DFT results

| formula | case | functional | remark | NQCC C_Q for ²H [MHz] | η$_Q$ |
|---|---|---|---|---|---|
| a-InGaZnO$_4$ obtained at a quenching rate of 270 K ps⁻¹ | H atom (of a hydroxyl; nearest O at 0.963 and 2.88 Å; its O has In at 2.15 Å (which has 6 O), In at 2.23 Å (5 O)) at interstitial H (charge -1; as a hydroxyl; nearest metals In at 2.7 Å, In at 2.8 Å, Ga at 3.2 Å, In at 3.5 Å and Zn at 3.5 Å) | LAK on r2SCAN geometries | such values missed their lab check, which had only other elements; a learned potential made the glass; it may ionize in a larger cell; metals trap two of the electrons, and in HSE06 such forms are almost never as stable as charge +1 | 0.319 | 0.03 |
| a-In–Ga–Zn–O with cation ratio In:Ga:Zn = 3:1:1 | H atom (neighbours Ga at 1.66 Å (which has 4 O), In at 1.92 Å (5 O); nearest O at 2.50 and 2.65 Å; H at 2.29 Å) at an O vacancy holding two H (charge 0; as two H on metals; the missing O was bonded to 3 In and 1 Ga; nearest metals Ga at 1.8 Å, In at 2.3 Å, In at 2.7 Å, In at 2.7 Å and In at 3.4 Å) | LAK on r2SCAN geometries | such values missed their lab check, which had only other elements; a learned potential made the glass | 0.076 | 0.13 |
| a-In–Ga–Zn–O with cation ratio In:Ga:Zn = 1:2:1 | H atom (neighbours Zn at 1.70 Å (which has 3 O), Zn at 1.71 Å (3 O); nearest O at 2.87 and 2.87 Å) at an O vacancy holding one H (charge +1; as H on metal; the missing O was bonded to 1 Ga and 3 Zn; nearest metals Zn at 1.7 Å, Zn at 1.9 Å, Zn at 2.1 Å, Ga at 2.7 Å and In at 3.5 Å) | DFT (r2SCAN) | such values missed their lab check, which had only other elements; a learned potential made the glass | 0.048 | 0.71 |
| a-In–Ga–Zn–O with cation ratio In:Ga:Zn = 10:1:1 | H atom (neighbours In at 1.75 Å (which has 4 O); nearest O at 2.49 and 2.77 Å) at an O vacancy holding one H (charge -1; as H on metal; the missing O was bonded to 3 In; nearest metals Ga at 1.6 Å, In at 2.1 Å, In at 2.1 Å, In at 2.2 Å and In at 3.9 Å) | LAK on r2SCAN geometries | such values missed their lab check, which had only other elements; a learned potential made the glass; it may ionize in a larger cell; metals trap two of the electrons, and in HSE06 such forms are almost never as stable as charge +1 | 0.059 | 0.07 |
| Ga$_2$O$_3$ (amorphous) | H atom (neighbours Ga at 1.72 Å (which has 4 O), Ga at 1.78 Å (4 O); nearest O at 2.48 and 2.53 Å) at an O vacancy holding one H (charge -1; as H on metal; the missing O was bonded to 3 Ga; nearest metals Ga at 1.8 Å, Ga at 1.9 Å, Ga at 2.4 Å, Ga at 3.3 Å and Ga at 3.6 Å) | LAK on r2SCAN geometries | such values missed their lab check, which had only other elements; a learned potential made the glass; metals trap two of the electrons, and in HSE06 such forms are almost never as stable as charge +1 | 0.082 | 0.05 |
| amorphous Ga-Zn oxide (Ga:Zn = 5:1) | H atom (neighbours Ga at 1.63 Å (which has 2 O), Ga at 1.70 Å (5 O); nearest O at 2.37 and 2.51 Å) at an O vacancy holding one H (charge -1; as H on metal; the missing O was bonded to 3 Ga; nearest metals Ga at 1.3 Å, Ga at 2.0 Å, Ga at 2.4 Å, Ga at 3.0 Å and Ga at 3.5 Å) | HSE06 on r2SCAN geometries | such values missed their lab check, which had only other elements; a learned potential made the glass; metals trap two of the electrons, and in HSE06 such forms are almost never as stable as charge +1 | 0.110 | 0.09 |
| amorphous oxide of In and Zn in the atomic ratio 2:1 | H atom (of a hydroxyl; nearest O at 0.991 and 1.71 Å; its O has In at 2.13 Å (which has 6 O), In at 2.22 Å (6 O)) at interstitial H (charge -1; as a hydroxyl; nearest metals In at 2.6 Å, Zn at 2.7 Å, In at 2.7 Å, In at 2.7 Å and Zn at 2.8 Å) | HSE06 on r2SCAN geometries | such values missed their lab check, which had only other elements; a learned potential made the glass; it may ionize in a larger cell; metals trap two of the electrons, and in HSE06 such forms are almost never as stable as charge +1 | 0.215 | 0.01 |
| amorphous In-Ga oxide (In:Ga = 1:1) | H atom (neighbours Ga at 1.58 Å (which has 3 O), In at 2.11 Å (3 O); nearest O at 2.58 and 2.68 Å) at an O vacancy holding one H (charge -1; as H on metal; the missing O was bonded to 2 In and 1 Ga; nearest metals Ga at 1.7 Å, In at 2.3 Å, In at 2.4 Å, Ga at 3.1 Å and In at 3.2 Å) | LAK on r2SCAN geometries | such values missed their lab check, which had only other elements; a learned potential made the glass; metals trap two of the electrons, and in HSE06 such forms are almost never as stable as charge +1 | 0.080 | 0.15 |
| a-In–Ga–Zn–O with cation ratio In:Ga:Zn = 2:1:3 | H atom (of a hydroxyl; nearest O at 0.970 and 1.98 Å; its O has Zn at 1.89 Å (which has 4 O), Zn at 2.04 Å (5 O), In at 2.30 Å (6 O)) at interstitial H (charge +1; as a hydroxyl; nearest metals Zn at 2.3 Å, Zn at 2.4 Å, Ga at 2.5 Å, In at 2.9 Å and In at 2.9 Å) | LAK on r2SCAN geometries | such values missed their lab check, which had only other elements; a learned potential made the glass | 0.281 | 0.03 |
| In$_2$O$_3$ (amorphous) | H atom (of a hydroxyl; nearest O at 1.001 and 1.64 Å; its O has In at 2.18 Å (which has 5 O), In at 2.19 Å (5 O), In at 2.29 Å (7 O)) at interstitial H (charge +1; as a hydroxyl; nearest metals In at 2.5 Å, In at 2.5 Å, In at 2.7 Å, In at 2.8 Å and In at 2.9 Å) | LAK on r2SCAN geometries | such values missed their lab check, which had only other elements; a learned potential made the glass | 0.182 | 0.06 |
| amorphous oxide of In and Zn in the atomic ratio 1:3 | H atom (of a hydroxyl; nearest O at 0.993 and 1.64 Å; its O has Zn at 2.02 Å (which has 4 O), In at 2.23 Å (6 O), In at 2.50 Å (6 O)) at interstitial H (charge +1; as a hydroxyl; nearest metals Zn at 2.1 Å, Zn at 2.4 Å, In at 2.6 Å, In at 2.7 Å and Zn at 2.7 Å) | LAK on r2SCAN geometries | such values missed their lab check, which had only other elements; a learned potential made the glass; includes a lasting rearrangement of the glass | 0.198 | 0.04 |
| a-In–Ga–Zn–O with cation ratio In:Ga:Zn = 2:2:1 | H atom (neighbours Ga at 1.54 Å (which has 3 O); nearest O at 2.35 and 2.60 Å) at interstitial H (charge -1; as H on metal; nearest metals Ga at 1.5 Å, Ga at 2.5 Å, In at 2.6 Å, In at 3.0 Å and In at 3.1 Å) | LAK on r2SCAN geometries | such values missed their lab check, which had only other elements; a learned potential made the glass; usually not the lowest form at this charge; includes a lasting rearrangement of the glass | 0.087 | 0.06 |